ReMo₂TaSe₈ (Pmm2, no. 25), V_{Se}× center (next to 1 Mo and 2 Ta), relative to the pure elements, supercell of 24 atoms | rVV10 | E<sub>form</sub> 2.73 eV
CrSnO<sub>2</sub> (P6<sub>3</sub>/mmc), neutral missing tin atom, 32-atom host supercell, chemical potentials taken from the elemental phases | LDA (remark: doubtful: it includes the strain energy of another functional's geometry) | E<sub>form</sub> 0.94 eV
TaTi<sub>2</sub>C<sub>2</sub>Si (P-3m1), neutral interstitial nitrogen, 48-atom host supercell, chemical potentials taken from the elemental phases | PBEsol | E<sub>form</sub> -1.03 eV
YIn<sub>3</sub>Te<sub>4</sub> (R-3m), neutral missing yttrium atom, 32-atom host supercell, chemical potentials taken from the elemental phases | MACE-MPA-0 (machine-learned potential) | E<sub>form</sub> 3.96 eV
Rh<sub>3</sub>Cu (P-6m2), neutral missing rhodium atom (next to 3 Cu and 9 Rh), supercell of 36 atoms, under copper-rich conditions | HSE06 (remark: doubtful: it includes the strain energy of another functional's geometry) | E<sub>form</sub> 1.86 eV
Mn<sub>2</sub>Rh<sub>9</sub>Cu (P4/mmm), neutral missing rhodium atom (site 1 of 4), 48-atom host supercell, chemical potentials taken from the elemental phases | r2SCAN | E<sub>form</sub> 1.67 eV
InGaAsSb (P-4m2), neutral interstitial copper, 32-atom host supercell, chemical potentials taken from the elemental phases | r2SCAN | E<sub>form</sub> 1.48 eV
Ca<sub>2</sub>ZnGa<sub>3</sub>Al<sub>4</sub> (P-4m2), neutral aluminum-on-gallium antisite (4-fold site), 30-atom host supercell, chemical potentials taken from the elemental phases | r2SCAN | E<sub>form</sub> 0.24 eV
NbCr (Pm-3m), neutral missing chromium atom, supercell of 32 atoms, under chromium-rich conditions | r2SCAN-L (remark: doubtful: it includes the strain energy of another functional's geometry) | E<sub>form</sub> 1.77 eV
Na<sub>2</sub>AgPO<sub>4</sub> (I-42m), neutral missing phosphorus atom, 32-atom host supercell, chemical potentials taken from the elemental phases | vdW-DF-cx (remark: doubtful: it includes the strain energy of another functional's geometry) | E<sub>form</sub> 11.13 eV
MgPb<sub>3</sub>S<sub>3</sub>Se (P1), neutral missing lead atom (site 1 of 3), 32-atom host supercell, chemical potentials taken from the elemental phases | HSE06 (remark: doubtful: it includes the strain energy of another functional's geometry) | E<sub>form</sub> 2.58 eV
Y<sub>2</sub>Ir<sub>4</sub>GaGe<sub>3</sub> (P-4m2), neutral missing iridium atom (site 3 of 3), 30-atom host supercell, chemical potentials taken from the elemental phases | PBEsol | E<sub>form</sub> 1.00 eV
BaOsBiO<sub>6</sub> (P312), neutral interstitial copper, 27-atom host supercell, chemical potentials taken from the elemental phases | PBEsol | E<sub>form</sub> 2.11 eV
HgZnSSe (Cm), neutral Hg vacancy (site 2 of 3), 48-atom cell, from the pure elements | r2SCAN+D3(BJ)-ATM+SOC (remark: doubtful: it includes the strain energy of another functional's geometry) | E<sub>form</sub> 1.61 eV
BaInO<sub>3</sub> (Pm-3m), neutral barium-on-indium antisite, 35-atom host supercell, chemical potentials taken from the elemental phases | optPBE-vdW (remark: doubtful: it includes the strain energy of another functional's geometry) | E<sub>form</sub> 1.38 eV
In<sub>5</sub>GaS<sub>8</sub> (I-4), neutral native indium interstitial, 28-atom host supercell, chemical potentials taken from the elemental phases | optB88-vdW (remark: doubtful: it includes the strain energy of another functional's geometry) | E<sub>form</sub> 1.01 eV
Y<sub>4</sub>Rh<sub>3</sub>Pd (P4/mmm), neutral rhodium-on-palladium antisite, 32-atom host supercell, chemical potentials taken from the elemental phases | rev-vdW-DF2 (remark: doubtful: it includes the strain energy of another functional's geometry) | E<sub>form</sub> 0.25 eV
Ca<sub>5</sub>MgS<sub>6</sub> (C2/m), neutral missing calcium atom (site 1 of 3), 36-atom host supercell, chemical potentials taken from the elemental phases | r2SCAN | E<sub>form</sub> 7.91 eV
La5Ag2Zn (I4/mcm), neutral Ag vacancy, 32-atom cell, from the pure elements | r2SCAN+SOC | E<sub>form</sub> 1.10 eV
MgPd<sub>6</sub>Zn<sub>5</sub> (Cmmm), neutral missing zinc atom (site 2 of 3), 36-atom host supercell, chemical potentials taken from the elemental phases | r2SCAN | E<sub>form</sub> 1.68 eV
AuCuInSn<sub>3</sub> (P3m1), neutral missing copper atom (next to 2 In and 6 Sn), 36-atom host supercell, chemical potentials taken from the elemental phases | BEEF-vdW (remark: doubtful: it includes the strain energy of another functional's geometry) | E<sub>form</sub> -0.10 eV
Mn<sub>2</sub>FeGa (Fm-3m), neutral missing manganese atom, 32-atom host supercell, chemical potentials taken from the elemental phases | optB86b-vdW (remark: doubtful: it includes the strain energy of another functional's geometry) | E<sub>form</sub> 0.90 eV
Ta<sub>6</sub>Nb (R-3), neutral niobium-on-tantalum antisite, supercell of 35 atoms, under tantalum-rich conditions | PET-OMAD-S (machine-learned potential) | E<sub>form</sub> 0.00 eV
Pb<sub>4</sub>S<sub>3</sub>Se (Cmmm), neutral interstitial oxygen, 32-atom host supercell, chemical potentials taken from the elemental phases | SevenNet-l3i5 (machine-learned potential) | E<sub>form</sub> -0.34 eV